Within binary-encounter-Bethe (BEB) theory on G0W0 levels//ωB97X-D3(BJ), gaseous CuCp(CO) (name: carbonyl(cyclopentadienyl)copper) (remark: not checked against measurements) is found to have a σ_ion (total, electron impact, 10 eV) of 0.614 Å², a σ_ion (total, electron impact, 12 eV) of 1.38 Å², a σ_ion (total, electron impact, 15 eV) of 3.05 Å², a σ_ion (total, electron impact, 20 eV) of 6.35 Å², a σ_ion (total, electron impact, 30 eV) of 11.7 Å² and a σ_ion (total, electron impact, 50 eV) of 16.6 Å².

gaseous FeH2(CO)2 (name: dicarbonyldihydridoiron) was studied in binary-encounter-Bethe (BEB) theory on G0W0 levels//ωB97X-D3(BJ) (remark: not checked against measurements), where its σ_ion (total, electron impact, 10 eV) equals 0.0828 Å², its σ_ion (total, electron impact, 12 eV) equals 0.643 Å², its σ_ion (total, electron impact, 15 eV) equals 1.61 Å², its σ_ion (total, electron impact, 20 eV) equals 3.53 Å², its σ_ion (total, electron impact, 30 eV) equals 6.77 Å² and its σ_ion (total, electron impact, 50 eV) equals 9.67 Å².

Within binary-encounter-Bethe (BEB) theory on G0W0 levels//ωB97X-D3(BJ), gaseous Hf(OMe)4(thf) (name: tetramethoxo(tetrahydrofuran)hafnium) (remark: not checked against measurements) is found to have a σ_ion (total, electron impact, 10 eV) of 0.128 Å², a σ_ion (total, electron impact, 12 eV) of 1.58 Å², a σ_ion (total, electron impact, 15 eV) of 4.85 Å², a σ_ion (total, electron impact, 20 eV) of 12.8 Å², a σ_ion (total, electron impact, 30 eV) of 24.6 Å² and a σ_ion (total, electron impact, 50 eV) of 34.8 Å².

gaseous SnEt3Cl (name: chlorotriethyltin) was studied in binary-encounter-Bethe (BEB) theory on G0W0 levels//ωB97X-D3(BJ) (remark: not checked against measurements), where its σ_ion (total, electron impact, 10 eV) equals 0.0836 Å², its σ_ion (total, electron impact, 12 eV) equals 0.974 Å², its σ_ion (total, electron impact, 15 eV) equals 3.91 Å², its σ_ion (total, electron impact, 20 eV) equals 10.2 Å², its σ_ion (total, electron impact, 30 eV) equals 18.8 Å² and its σ_ion (total, electron impact, 50 eV) equals 25.2 Å².

gaseous tBu-amd (name: the neutral radical of the N,N'-di-tert-butylacetamidinato ligand) was studied in binary-encounter-Bethe (BEB) theory on G0W0 levels//ωB97X-D3(BJ) (remark: not checked against measurements), where its σ_ion (total, electron impact, 10 eV) equals 0.224 Å², its σ_ion (total, electron impact, 12 eV) equals 0.992 Å², its σ_ion (total, electron impact, 15 eV) equals 3.98 Å², its σ_ion (total, electron impact, 20 eV) equals 11.4 Å², its σ_ion (total, electron impact, 30 eV) equals 22.2 Å² and its σ_ion (total, electron impact, 50 eV) equals 31.1 Å².